Computed values

Within GAM, Ga2AlAs2P (P3m1, trigonal) (remark: doubtful) is found to have an average high-frequency dielectric constant of 10.83 and a direction-averaged n(0) of 3.291.

Pd3Cd (Pm-3m, cubic) was studied in LAK, where its density of states N(E) averaged over approximately E_F ± 0.2 eV equals 0.959 states/eV per atom.

Within r2SCAN+D4, Cu4UO5 (I4/m, tetragonal) is found to have a mean atomic volume of 11.7 Å^3/atom.

Cs2NaZnF6 (Fm-3m, cubic) (biaxial ε_∥ = +0.5%, (111) plane) was studied in HSE03+SOC, where its calculated bandgap equals 0.00 eV.

Cu2SiS2Te (Imm2, orthorhombic) was studied in PBE0, where its calculated bandgap equals 2.28 eV.

Within TASK, KSiO2H (Cmcm, orthorhombic) (remark: doubtful) is found to have a hole effective mass m_h* harmonically averaged over directions of 5.694 mₑ.

CuGa2AsSe2 (I-4m2) was studied in MS2, where its mean atomic volume equals 22.2 Å^3/atom.

Within PET-OMat-S (machine-learned potential), CsNa2P (R-3m, rhombohedral) (with the lattice vectors of CsNa2As) is found to have an elastic constant C44 of 3.33 GPa, a VRH Poisson's ratio of 0.220, an aggregate compressional wave velocity V_P of 2.774 km/s, a polycrystalline shear wave velocity of 1.662 km/s and a Debye characteristic temperature from elastic data of 165.8 K.

Hf5ZrGa2O2 (Amm2, orthorhombic) was studied in r2SCAN, where its density of states N(E) averaged over approximately E_F ± 0.2 eV equals 0.457 states/eV per atom.

Ag2Te3 (Fdd2) (+5.4% shear strain between [001] and [100]) was studied in optB88-vdW, where its density of states N(E) averaged over approximately E_F ± 0.2 eV equals 0.076 states/eV per atom.

Within MACE-MPA-0 (machine-learned potential), In4Al3P4Sb3 (R3m, rhombohedral) is found to have an E_f of -0.22 eV/atom.

Zr3Ir2PdAl3 (P-62m, hexagonal) was studied in WC, where its density of states N(E) averaged over approximately E_F ± 0.2 eV equals 0.427 states/eV per atom.